{"compound": "B2 nickel monoaluminide", "space_group": "Pm-3m", "system": "Sc_{Al} center", "method": "r2SCAN", "remark": "not checked against measurements", "elastic dipole P, with P_ij = P δ_ij (positive for expansion of the host) [eV]": 8.2}
{"compound": "fcc nickel", "system": "Cr_{Ni} center", "method": "RPBE", "remark": "this method missed its lab check", "elastic dipole P, with P_ij = P δ_ij (positive for expansion of the host) [eV]": 1.3}
{"compound": "α-tungsten", "system": "Y_{W} center", "method": "RPBE", "remark": "the same calculation in PBEsol missed its lab check", "elastic dipole P, with P_ij = P δ_ij (positive for expansion of the host) [eV]": 13.2}
{"compound": "silicon-I", "system": "Mg_{i} center, minimum-energy configuration at every charge state", "method": "DD-r²SCAN", "isotropic elastic dipole in charge state +1 with the Fermi level at the VBM (positive for lattice expansion) [eV]": 7.5}
{"compound": "fcc aluminum", "system": "v_{Al} center, most stable configuration on the diffusion path", "method": "PBEsol", "remark": "this method missed its lab check", "elastic dipole P, with P_ij = P δ_ij (positive for expansion of the host) [eV]": -2.5}
{"compound": "zinc-blende GaAs", "space_group": "F-43m", "system": "Cu on Ga's site, in its lowest form at each charge", "method": "DD-r²SCAN", "isotropic elastic dipole in charge state -2 with the Fermi level at the VBM (positive for lattice expansion) [eV]": -1.8}
{"compound": "zinc-blende Si0.5Ge0.5", "system": "Ga_{Si} center, ordered alloy, lowest-energy configuration for each charge state", "method": "DD-r²SCAN", "remark": "not checked against measurements", "isotropic elastic dipole in charge state -1 with the Fermi level at the VBM (positive for lattice expansion) [eV]": 1.7}
{"compound": "B2 ruthenium aluminide", "system": "S_{Al} center", "method": "RPBE", "remark": "not checked against measurements", "elastic dipole P, with P_ij = P δ_ij (positive for expansion of the host) [eV]": -3.1}